DFT results

## NbRh3Ge2 [No. 123]
HSE results
average DOS within approximately ±0.2 eV of the Fermi level: 0.527 states/eV per atom

## CoAl2 [No. 225]
optB88-vdW results
average DOS within approximately ±0.2 eV of the Fermi level: 0.634 states/eV per atom
average band velocity magnitude at E_F: 5.639 10⁵ m/s
polycrystalline shear modulus in the Voigt-Reuss-Hill approximation: 50.06 GPa
VRH-averaged elastic modulus E: 131.4 GPa
C11: 189.3 GPa
C12: 80.39 GPa

## YCo2Ge2 [No. 139]
HSE results
average DOS within approximately ±0.2 eV of the Fermi level: 0.236 states/eV per atom

## PtAg2CuAl4 [No. 156]
r²SCAN results
average DOS within approximately ±0.2 eV of the Fermi level: 0.172 states/eV per atom

## MgGa3 [P4/mmm]
HSE results
average DOS within approximately ±0.2 eV of the Fermi level: 0.303 states/eV per atom
average band velocity magnitude at E_F: 14.64 10⁵ m/s

## TiZrSSe3 [No. 156]
DFT-LDA results
average DOS within approximately ±0.2 eV of the Fermi level: 0.179 states/eV per atom

## ZrTa3C4 [Pm-3m]
HISS+SOC results
average DOS within approximately ±0.2 eV of the Fermi level: 0.247 states/eV per atom

## TaRh2B4 [No. 71], uniaxially strained by +1.5% along [001], zero transverse strain
r²SCAN results
average DOS within approximately ±0.2 eV of the Fermi level: 0.212 states/eV per atom
total energy per atom referenced to zero strain: 3.675 meV/atom
uniaxial normal stress (compression negative): 8.151 GPa

## ZrLiAg [P4/nmm]
r²SCAN results
average DOS within approximately ±0.2 eV of the Fermi level: 0.345 states/eV per atom
directionally averaged bare plasma frequency: 3.366 eV
in-plane Drude plasma frequency: 3.324 eV
ħω_p,c: 3.450 eV
bulk resistivity × MFP, directional mean: 24.47 10⁻¹⁶ Ω m²
ab-plane ρ × λ: 25.70 10⁻¹⁶ Ω m²

## Cu2In [Cmcm], at 2 GPa
WC results
average DOS within approximately ±0.2 eV of the Fermi level: 0.273 states/eV per atom

## NiZn2Al6 [No. 189]
r²SCAN results
average DOS within approximately ±0.2 eV of the Fermi level: 0.283 states/eV per atom

## Li3Sn [No. 225], at p = 3 GPa
HSE results
average DOS within approximately ±0.2 eV of the Fermi level: 0.263 states/eV per atom
average band velocity magnitude at E_F: 9.857 10⁵ m/s

## Heusler ScPd2Sn, uniaxially strained by +3% along [001], zero transverse strain
r²SCAN+SOC results
average DOS within approximately ±0.2 eV of the Fermi level: 0.463 states/eV per atom
average band velocity magnitude at E_F: 5.165 10⁵ m/s

## YAgZnAl2 [No. 107], in the unit cell of YCuZnAl2
DFT-LDA results
average DOS within approximately ±0.2 eV of the Fermi level: 0.392 states/eV per atom

## Ca2PtAuN [P4/mmm], on the lattice of Ca2NiAuN
GGA-PBEsol results
average DOS within approximately ±0.2 eV of the Fermi level: 0.303 states/eV per atom
directionally averaged bare plasma frequency: 5.230 eV
in-plane Drude plasma frequency: 4.311 eV
ħω_p,c: 6.701 eV
bulk resistivity × MFP, directional mean: 13.96 10⁻¹⁶ Ω m²
ab-plane ρ × λ: 20.03 10⁻¹⁶ Ω m²

## Ni2P [I4/mcm], at 8 GPa
r²SCAN-L results
remark: doubtful: it relaxed to a cell whose proportions differ from the given one's by over 8%
average DOS within approximately ±0.2 eV of the Fermi level: 0.548 states/eV per atom